compound, symmetry, system, theory, remark, result
CaMgHg2Zn3S7, Cm, -, DFT-HSE06, -, volume 23 Å^3/atom
Zr₆MnS₂, P31m, "Arᵢ⁰ defect, 27-atom host supercell", DFT-HSE06, doubtful, total magnetic moment per cell 5.472 μB
Ti₃AuC, Cmcm, "V_Au⁰ defect, 30-atom host supercell", DFT-r2SCAN, -, mean outward NN displacement Δr around the defect -0.025 Å; displacement d_max of the most displaced host atom 0.077 Å
TiAl₃ (titanium trialuminide), I4/mmm, "Hf_Ti defect (site 1 of 2), 25% Hf doping", AM05, -, density of electronic states g(E) within roughly 0.4 eV on either side of the Fermi level 0.366 states/eV per atom
Si₇C, I-42m, "N_C defect, 1 out of 8", DFT-HSE06, -, calculated widest band gap in the vicinity of the Fermi level 0.793 eV; calculated gap between the highest occupied and lowest unoccupied levels 0.000 eV
CdAg₁₁Al₂₀, I-4m2, -, WC, -, density of electronic states g(E) within roughly 0.4 eV on either side of the Fermi level 0.369 states/eV per atom
MnSbTe, P21/c, "(001) surface, 11.8 Å film", BEEF-vdW, -, net spin moment 0.6 μ_B/atom
InMnF₃, C2/m, "(100) face, 10.8 Å thick", PBEsol+DMFT, not the ground state, largest long-lived d-shell local moment in the paramagnetic state 4.916 μB; maximum equal-time d-shell moment 4.925 μB